Simulation summary

| Compound | Symmetry | System | lab value | Functional | Remark | Result |
|---|---|---|---|---|---|---|
| Cu1 La1 Mn1 Si2 | I-4m2 | - | - | r²SCAN | - | energy of formation -0.6 eV/atom |
| B2 O3 | C2 | - | B2 O3 (amorphous): density 1812 kg/m³ (298 K); B2 O3 (phase not stated): cohesive energy 3145.7 kJ/mol, or 6.5206 eV per atom (298.15 K, enthalpy of atomisation at 298 K) | r²SCAN | - | density 1.38 g/cm³; cohesive energy 6.69 eV/atom |
| Ge1 Pa2 Ru3 | R-3m | - | - | r²SCAN | - | energy of formation -0.6 eV/atom |
| K2B2S3O13 | C2 | - | - | HSE06 | - | calculated band gap 7.8 eV |
| vaterite-type YBO3 | C2/c | - | - | r²SCAN | - | density 4.50 g/cm³; energy above competing phases -83 meV/atom; cohesive energy 7.14 eV/atom |
| Cl2 Pd1 | C2/m | - | - | GGA-PBE | - | net moment 0.0 μB/atom |
| Fe2 Ni1 O6 V1 | R32 | - | - | r²SCAN | - | largest atomic moment 3.72 μB; magnetisation 0.00 T; lead of parallel spins over the best other order -131 meV per magnetic atom |
| Na2LiYF6 | P21/c | - | - | r²SCAN | - | net moment 0.0 μB/atom |
| Cl1 Ir1 Th1 | P-3m1 | - | - | r²SCAN+rVV10 | - | volume 26 Å³/atom |
| H3 P1 S1 | P21/c | - | - | r²SCAN+D4 | - | energy of formation -0.1 eV/atom |
| RhVO4 | Cmmm | - | - | GGA-PBE | - | shear modulus 84 GPa; Young's modulus 224 GPa |
| Mo1 O2 Rb2 S2 | C2/c | - | - | r²SCAN+rVV10 | - | density 3.51 g/cm³; energy above competing phases -10 meV/atom; cohesive energy 4.52 eV/atom |
| Cs3 S4 Ta1 | P213 | - | - | r²SCAN+rVV10 | - | energy of formation -1.5 eV/atom |
| Na2 Si1 Te4 Zn1 | I-42m | - | - | HSEsol | - | calculated least direct gap 1.15 eV; density 4.91 g/cm³ |
| YPd2Cd | Fm-3m | - | - | GGA-PBE | - | density 8.79 g/cm³; energy above competing phases -12 meV/atom; cohesive energy 3.82 eV/atom; states at Fermi level 0.51 per eV per atom |
| RaNiO3 | P63/mmc | - | - | r²SCAN | - | energy to give off O2 3.22 eV per molecule; mass that the first step gives off as O2 4.8 % |
| O7 Ru1 Sn1 Sr3 | I4mm | - | - | r²SCAN | the magnetic order is undecided | largest atomic moment 1.16 μB; magnetisation 0.15 T; size of the spin polarisation at Fermi level 93 %; lead of parallel spins over the best other order 0.0 meV per magnetic atom |
| Th2ScH6 | I4/mmm | - | - | r²SCAN+rVV10 | - | volume 12 Å³/atom |
| Ba1 Co2 P4 | I4/mmm | - | - | r²SCAN | - | largest atomic moment 0.66 μB; magnetisation 0.00 T; size of the spin polarisation at Fermi level 0.0 %; lead of parallel spins over the best other order -4 meV per magnetic atom |
| F3 Mo1 | Pm-3m | - | F3 Mo1 (rhombohedral VF3 type): Néel temperature 185 K | r²SCAN linear response, Monte Carlo | - | Néel temperature by linear response 410 K |
| CsVSe2 | P-1 | - | - | r²SCAN+rVV10 | - | largest atomic moment 1.50 μB; magnetisation 0.00 T; lead of parallel spins over the best other order -34 meV per magnetic atom |
| F7 Rb3 Zr1 | Fmm2 | treated as non-magnetic | - | PBE0 | - | calculated least direct gap 8.33 eV; density 3.63 g/cm³ |
| Ni3 O6 Sr1 | P-31m | - | - | r²SCAN+rVV10 | - | calculated least direct gap 0.65 eV |
| Co1 Fe1 N4 Sr4 | Cm | - | - | r²SCAN | - | volume 18 Å³/atom |